Crystal & Symmetry & Method & net magnetic moment μ [μB per atom] \\
\hline
Ba5SnBr6 & C2/m & r2SCAN+rVV10 & 0.0 \\
tetragonal K$_{4}$RhO$_{5}$ & No. 79 & r2SCAN & 0.0 \\
Cs2KLiCl4 & I-42d & r2SCAN+rVV10 & 0.0 \\
AgScTh2Se6 & P21/c & r2SCAN+D4 & 0.0 \\